Formula, Functional, Nearest-neighbour distance to Pt at the saddle point for the most facile hop [angstrom], Vertical distance above the clean surface's outermost atom at the saddle of the minimum-barrier hop [angstrom], Bader charge at the saddle point of the lowest-barrier hop [e], Unsigned Hirshfeld spin moment of the adatom in the transition state for the easiest hop [μ_B]
one adsorbed Pd atom on an Pt(110) substrate, PBEsol, 2.50, 1.41, 0.12, 0.00